MoVSTe$_{3}$ in P3m1
functional: LDA
magnetization M: 0.11 μB/atom